DFT results

* orthorhombic Cu1 Hg1 In1 Te3 (C222<sub>1</sub>), temperature: 300, mass of: Cu, mass: 157.7: Boltzmann equation in r²SCAN, with Cu's mass set to 157.7 (remark: without scattering by electrons) b-direction κ<sub>ph</sub> at 300 K from the Peierls–Boltzmann equation at the r²SCAN level, with one element assigned a different atomic mass 1.71 W m-1 K-1, κ<sub>L</sub> along c at 300 K (r2SCAN BTE, mass of one atomic species changed) 1.68 W m-1 K-1
* tetragonal Hf1 Ir2 (I4<sub>1</sub>/amd): r²SCAN+rVV10 crystal density 19.72 g/cm³, signed distance to the hull of all other phases (positive above) -9 meV/atom, crystal binding energy relative to isolated atoms 8.21 eV per atom, total density of states (TDOS) at E<sub>F</sub> 0.54 per eV per atom
* CuZn2InSe4 (I-42m): an optimally tuned hybrid (PBE-based) tuned fraction of short-range exact exchange 32.4 %, Wannier spread Ω of the orbital used for tuning 2.81 Å²
* monoclinic La2 Mg1 O6 Zr1 (P2<sub>1</sub>/c): r²SCAN+U magnetic moment per atom 0.00 Bohr magnetons per atom